First-principles data

Na7AgB4O10 in P1 by r2SCAN meta-GGA (remark: doubtful) → hole mass (harmonic mean over directions) 8.536 m_e
ordered W0.5Mo0.5S2 in P-3m1, -1% (0001) biaxial strain by PBE+D3(BJ) → volume 17.1 Å³/atom
ordered Sc0.25In0.75N in P3m1 by GGA-PBEsol → lowest optical phonon at the zone centre (negative if imaginary) 65.15 cm⁻¹
TiVO4, ultrathin sheet by GGA-PBEsol → work function 6.29 eV
LuPtIn2 in P4/mmm by GGA-PBEsol → energy of formation -0.56 eV/atom
ZrMoS5 in I4mm, at 4 GPa by GFN1-xTB (tight binding) → density of states within about 0.2 eV of the Fermi level 0.498 states/eV per atom
magnesium silicon nitride (MgSiN2) in P3m1 by DFT-LDA → volume 10.7 Å³/atom
In2Ga3P2As3 in Imm2, at 1 GPa by DFT-LDA → mean electron mass 0.03 m_e